Simulation summary

1. (001)-oriented V<sub>2</sub>O<sub>3</sub> surface (space group No. 12), 12.9 Å film: HISS highest spin moment of any atom 1.633 μB
2. zincblende GaSb, substitutional Cl on the Sb site, 1 in 16: DFT-LDA calculated HOMO-LUMO gap 0.000 eV
3. Nb<sub>2</sub>VIr<sub>5</sub> (space group No. 38): DFT-LDA magnetization M 0.0 Bohr magnetons per atom
4. Hg2Mo2O7 (space group P2/c), Nb substituting for Mo, 1 in 8: HSE06 hybrid DFT calculated HOMO-LUMO gap 0.000 eV